r2SCAN+rVV10 gives the potassium manganese chromium telluride KMn2Cr3Te8 (space group C2/m, no. 12) a NN Cr–Te separation of 2.71 Å, a NN Mn–Te separation of 2.75 Å and a NN K–Te separation of 3.77 Å.
r2SCAN meta-GGA predicts that the strontium indium silicide Sr4InSi (space group C2/c, no. 15) has a NN Sr–Si separation of 3.16 Å and a NN Sr–In separation of 3.49 Å.
r2SCAN meta-GGA gives Ca4MgNb3N8 (space group R-3m) a NN Nb–N separation of 2.14 Å, a NN Mg–N separation of 2.24 Å and a NN Ca–N separation of 2.38 Å.
r2SCAN+U predicts that the potassium mercury plutonium oxide K2HgPu3O12 (space group P-1, no. 2) has a NN Pu–O separation of 1.76 Å, a NN Hg–O separation of 2.01 Å and a NN K–O separation of 2.69 Å.
r2SCAN meta-GGA gives the Mo-Rh-Pt compound MoRh2Pt (space group Ama2, no. 40) a NN Mo–Rh separation of 2.70 Å, a NN Rh–Pt separation of 2.70 Å and a nearest-neighbour Rh–Rh distance of 2.70 Å.
r2SCAN+rVV10 gives Ca6AsN2I3 (space group C2/m, no. 12) a NN Ca–N separation of 2.51 Å, a NN Ca–As separation of 2.84 Å and a NN Ca–I separation of 3.15 Å.
r2SCAN+rVV10 predicts that CsLi3Sn4Br12 (space group Im-3) has a NN Li–Br separation of 2.68 Å, a NN Sn–Br separation of 2.95 Å and a NN Cs–Br separation of 3.93 Å.
r2SCAN meta-GGA predicts that Ba2B5O9(OH) (space group P21/c, no. 14) has a NN H–O separation of 0.96 Å, a NN B–O separation of 1.33 Å and a NN Ba–O separation of 2.62 Å.
r2SCAN meta-GGA gives Ag3Zn13 (space group Amm2) a nearest-neighbour Zn–Zn distance of 2.67 Å and a NN Ag–Zn separation of 2.72 Å.
r2SCAN meta-GGA gives the Sr-Pd-Au compound SrPdAu11 (space group C2/m, no. 12) a nearest-neighbour Au–Au distance of 2.73 Å, a NN Pd–Au separation of 2.76 Å and a NN Sr–Au separation of 3.26 Å.
r2SCAN meta-GGA predicts that the Mn-Ni-Cu compound MnNiCu2 (space group I-4m2, no. 119) has a NN Mn–Cu separation of 2.55 Å, a NN Mn–Ni separation of 2.55 Å and a NN Ni–Cu separation of 2.55 Å.
r2SCAN meta-GGA predicts that the Ta-Cr-Mn compound TaCrMn (space group Imma, no. 74) has a nearest-neighbour Cr–Cr distance of 2.41 Å, a NN Cr–Mn separation of 2.44 Å and a NN Ta–Cr separation of 2.84 Å.
r2SCAN meta-GGA gives Sc2Pd4GeSi (space group Amm2, no. 38) a NN Pd–Si separation of 2.47 Å, a NN Pd–Ge separation of 2.51 Å, a NN Sc–Ge separation of 2.81 Å and a NN Sc–Si separation of 2.81 Å.
r2SCAN meta-GGA gives CrMn2Ru (space group P4/mmm) a NN Cr–Mn separation of 2.61 Å and a NN Mn–Ru separation of 2.61 Å.
r2SCAN meta-GGA gives ordered Hf2.5Zr0.5Ru2 (space group P4/mmm, no. 123) a NN Hf–Ru separation of 2.79 Å and a NN Hf–Zr separation of 3.12 Å.
r2SCAN+rVV10 gives the La-Y-Bi compound LaYBi (space group P4/nmm, no. 129) a nearest-neighbour Y–Y distance of 3.28 Å, a NN Y–Bi separation of 3.32 Å and a NN La–Bi separation of 3.38 Å.
r2SCAN meta-GGA predicts that the Ti-Cu-Bi compound Ti6CuBi2 (space group P-62m, no. 189) has a NN Ti–Cu separation of 2.48 Å and a NN Ti–Bi separation of 2.88 Å.
r2SCAN+rVV10 gives C4H6O3S2 (space group P21/c, no. 14) a NN H–O separation of 1.01 Å, a NN C–H separation of 1.09 Å, a NN C–O separation of 1.23 Å and a NN C–S separation of 1.64 Å.
r2SCAN meta-GGA predicts that the neodymium iron gallium selenide Nd3FeGaSe7 (space group P63, no. 173) has a NN Ga–Se separation of 2.38 Å, a NN Fe–Se separation of 2.63 Å and a NN Nd–Se separation of 2.96 Å.
r2SCAN+rVV10 gives K4RhSbCl12 (space group P4/mmm, no. 123) a NN Rh–Cl separation of 2.35 Å, a NN Sb–Cl separation of 2.38 Å and a NN K–Cl separation of 3.22 Å.
r2SCAN+U predicts that K3Np(PO4)2 (space group P21/m, no. 11) has a NN P–O separation of 1.52 Å, a NN Np–O separation of 2.37 Å and a NN K–O separation of 2.67 Å.
r2SCAN meta-GGA gives Ca2Ti2O5Se2 (space group C2/m, no. 12) a NN Ti–O separation of 1.79 Å, a nearest-neighbour Se–Se distance of 2.34 Å and a NN Ca–O separation of 2.35 Å.
r2SCAN meta-GGA predicts that the La-Cu-Sn compound LaCu2Sn2 (space group C2/m, no. 12) has a NN Cu–Sn separation of 2.58 Å and a NN La–Cu separation of 3.19 Å.
r2SCAN meta-GGA gives the Pd-Au-Zn compound Pd6AuZn5 (space group Immm, no. 71) a NN Pd–Zn separation of 2.57 Å and a NN Pd–Au separation of 2.77 Å.